Computed values

| compound | symmetry | system | theory | remark | result | measured |
|---|---|---|---|---|---|---|
| titanium nitride(153) surface | Fm$\bar{3}$m | unreconstructed vicinal of Ti-terminated (111), edge termination second lowest in energy in PBEsol at midpoint chemical potentials, minimum coordination 2 (on Ti), no excess or deficit relative to crystal and terraces | RPBE on rescaled PBEsol geometries | not checked against measurements | work function Φ 3.2 eV | TiN (Fm-3m): work function 4.5 eV (approximate value) |
| Pd$_{2}$Al$_{3}$(10$\bar{1}$0) surface | P$\bar{3}$m1 | D513 structure, 18.2 Å slab, relaxed in the 1×1 cell, cut between atomic planes 1.22 Å apart, with Al outermost on one side and Pd and Al on the other | r²SCAN | - | work function Φ (on the side cut with Al outermost) 4.0 eV; work function Φ (on the side cut with Pd and Al outermost) 4.3 eV | - |
| Ti$_{2}$AlC(0001) surface | P6$_{3}$/mmc | MAX-phase structure, 27.4 Å slab, relaxed in the 1×1 cell, cut between atomic planes 2.28 Å apart, with Ti outermost on one side and Al on the other | r²SCAN | r2SCAN probably overstates the clean faces' magnetism | work function Φ (on the side cut with Ti outermost) 3.8 eV; work function Φ (on the side cut with Al outermost) 4.3 eV | - |